First-principles data

[r²SCAN+rVV10] isolated slab with 6 metal-atom layers built from bulk ferroelectric Pca21 ZrO₂ in the (001) orientation, polar axis c, 1×2 cell, with 2 × (OH⁻ added on the positive face and H⁺ added on the negative face), doped with 1 Ba for Zr and 1 O vacancy per 53 Å² cell, dopants in the outermost cation layer at the polarization's negative face (remark: not checked against measurements; includes a lasting rearrangement of the host): solution energy per barium atom from rock-salt BaO, releasing monoclinic ZrO₂ = -2.010 eV per Ba